DFT results

| Crystal | Symmetry | Functional | Result |
|---|---|---|---|
| tetragonal BaPt₂SnSb | P4/nmm | DFT-r2SCAN | energy width ΔE of the hyperbolic window 0.00 eV; mean interband ε″ (800–2500 nm) 25 |
| orthorhombic BaSr | Cmmm | DFT-r2SCAN | second-order elastic constant C44 3.7 GPa; second-order elastic constant C55 9.8 GPa; second-order elastic constant C66 11.3 GPa |
| orthorhombic Cu₂SnS₃ | Fdd2 | DFT-r2SCAN | total DOS at the Fermi energy calculated with SOC 0.008 per eV per atom |
| cubic ZrFe₄Rh | F4̄3m | DFT-r2SCAN | mean atomic volume 13.7 Å³ per atom |
| monoclinic HfSnSe₄ | C2/m | r2SCAN+rVV10 | Re(ε) at 633 nm 8.9; optical dielectric constant (imaginary part, 633 nm) 9.0 |
| CsCdH | Cmcm | r2SCAN+rVV10 | Re(ε) at 633 nm 2.2; optical dielectric constant (imaginary part, 633 nm) 3.7 |
| Ba4PdIn | C2/c | DFT-r2SCAN | electronic DOS at the Fermi energy 0.63 per eV per atom |
| orthorhombic CsRaP | Pnma | r2SCAN+rVV10 | cesium electric field gradient (V_zz) 4.07 ×10²¹ V/m²; EFG asymmetry parameter η at the Cs site 0.91; Cs NQCC (absolute value) 0.337 MHz; frequency of the uppermost Cs NQR line 0.066 MHz; radium electric field gradient (V_zz) 15.8 ×10²¹ V/m²; EFG asymmetry parameter η at the Ra site 0.42 |